Calculated properties

Mg₂Si₂P₃As (space group C2) by r²SCAN+D4 → hole mass (harmonic mean over directions) 0.344 m_e
Hf2S3Se (space group C2/m) by r²SCAN+D3(BJ)-ATM → hole mass (harmonic mean over directions) 0.349 m_e
BeCu₂Br₂Cl₂ (space group Fmm2) by BEEF-vdW (remark: doubtful) → hole mass (harmonic mean over directions) 2.030 m_e
Ra₄SbP₃H₄ (space group R3m) by PBEsol → hole mass (harmonic mean over directions) 0.261 m_e, shear modulus (Hill average) 15.42 GPa, Young's modulus (Hill average) 39.46 GPa, elastic constant C11 56.84 GPa, elastic constant C12 20.63 GPa